First-principles data

Formula & Space group & System & Method & Remark & Result \\
\hline
hexagonal lanthanum oxide & - & aluminum dopant on a lanthanum site, total spin moment of 0 μB in the 0 charge state and 1 μB in the -1 charge state & HSE06 & depends on the cell's size; such energies were too low in their lab check & vertical photoionization energy (electron release from charge -1) 1.48 eV \\
t-phase ZrO$_{2}$ (space group P42/nmc) with 3.12 cation% Y and 3.12 cation% Ta & - & unstressed, disorder represented by a single Zr$_{30}$YTaO$_{64}$ quasirandom cell & LDA & the same calculation in r2SCAN+rVV10 missed its lab check; functionals disagree widely & mean static permittivity (at fixed strain) 42.0; lowest principal static permittivity (at fixed strain) 21.3; middle principal static permittivity (at fixed strain) 49.7; highest principal static permittivity (at fixed strain) 54.9 \\
W (110), bare & - & reaction PhPO3H2 → C6H6O3P* + H* (by C-H scission; PhPO3H2 = phenylphosphonic acid), lateral cell area: 1.13 nm² & r2SCAN+rVV10 & - & Bader charge of the reacting C atom at the transition state -0.46 e; Bader charge of the reacting H atom at the transition state -0.14 e \\
WSi$_{2}$ (tungsten disilicide) & I4/mmm, no. 139 & Ti solute, element-rich limits at μ$_{i}$ = μ$_{i}$(pure element) or where a vacancy formation energy reaches zero, other compounds neglected & optB86b-vdW on r2SCAN geometries & not checked against measurements; may not be converged with the cell's size; this route is in doubt & equilibrium activation energy of diffusion as an interstitial, from its most stable site (W-rich) 7.68 eV; equilibrium activation energy of diffusion as an interstitial, from its most stable site (Si-rich) 8.60 eV \\
the gas-phase dissociation FeI2(CO)3 → FeI2(CO)2 + CO & - & - & PBE0-D3(BJ)//ωB97X-D3(BJ) & not checked against measurements; a ground state's spin is unsure & bond dissociation energy at 0 K 0.44 eV \\
(Zn, Ta) co-doped layered hexagonal AlN with 8.33% Zn and 4.17% Ta on the cation sites, layers held flat & - & unstressed, disorder represented by a single Al$_{42}$Zn$_{4}$Ta$_{2}$N$_{48}$ quasirandom cell & r2SCAN+rVV10 & - & effective coordination number of Al 4.6; mean bond length of Al 1.946 Å; effective coordination number of Zn 4.6; mean bond length of Zn 2.067 Å; effective coordination number of Ta 4.7; mean bond length of Ta 1.991 Å \\
rutile SnO2 & P42/mnm & Zr on Sn's site, neutral & HSE06 & - & on-site force constant of Zr (softest direction) 15.5 eV/Å²; on-site force constant of Zr (intermediate direction) 21.5 eV/Å²; on-site force constant of Zr (stiffest direction) 28.3 eV/Å² \\
bare Ru(0001) & - & dicarbonyl(cyclopentadienyl)cobalt adsorbed on a full inhibitor layer of bis(dimethylamino)dimethylsilane (bound by SiMe2(NMe2)2 → SiC6H17N2* + ½ H2; 1.9 per nm²), less one molecule per cell,, 1.57 nm² cell & optB88-vdW//r2SCAN+rVV10 & not checked against measurements & molecular adsorption energy (negative if bound) -2.90 eV \\
HCl-mediated Si–O bond scission in the SiO$_{2}$ model cluster Si(OSiH$_{3}$)F$_{2}$-OSiH$_{3}$ in water & - & 3 additional explicit water molecules, 1 M preassociated etchant, direct pathway without an adduct, not the lowest pathway found & ωB97M-V/SMD//B3LYP-D4 & this method missed its lab check & Gibbs energy barrier at 25 °C (largest rise from the reactants or any minimum reached first) 91.4 kJ/mol \\
reactant complex of the gas-phase reaction Hf(CH3O)3Cp + Si(OH)(NH2)3 → Hf(OSi(NH2)3)(CH3O)3 + CpH & - & singlet; second reactant: a molecular model of a silanol on nitride; surface modeled: silicon nitride & ωB97X-D3(BJ) & - & entropy at 298 K and 1 bar relative to the separated reactants -235.9 J/(mol K); Hf-N distance (shorter additional bond between the two reactants) 2.45 Å; Hf-N Mayer bond order (shorter additional bond between the two reactants) 0.36; Hf-N distance (longer additional bond between the two reactants) 2.48 Å; Hf-N Mayer bond order (longer additional bond between the two reactants) 0.34; total Hirshfeld charge on the first reactant's atoms -0.26 e \\
amorphous In-Zn-O with In:Zn = 5:1 & - & O atom (of a hydroxyl; neighbours Zn at 2.04 Å (which has 4 O), In at 2.20 Å (6 O), Zn at 2.25 Å (4 O); H at 0.965 Å; 0.97 Å from the defect) at interstitial H (charge +1; as a hydroxyl; nearest metals Zn at 2.6 Å, In at 2.7 Å, Zn at 2.8 Å, In at 2.9 Å and In at 3.2 Å) & HSE06 ΔSCF on r2SCAN geometries & a learned potential made the glass; without the cell's charged background, about 0.2 eV higher per unit of positive charge & core-level O 1s binding-energy shift (relative to its element's mean in the defect-free film) 2.26 eV \\
thermal ALD of Rh on Rh(111) using sequential pulses of Rh(hfac)(CO)$_{2}$, O$_{2}$ and CH$_{3}$OH & - & doses: 10 Pa for 2 s then 100 Pa for 10 s then 100 Pa for 10 s, with 5 s purges, hfac: hexafluoroacetylacetonate & a mean-field microkinetic model on r2SCAN+rVV10//rev-vdW-DF2 (worse than guessing on published processes) & this model missed its lab check; the model has no sink for the precursor's carbon, so any that stays limits growth; the slab's lower magnetic state isn't used; self-limited growth & net Rh growth per cycle (300 °C) 4.0 atoms/nm²; net Rh growth per cycle (400 °C) 4.2 atoms/nm² \\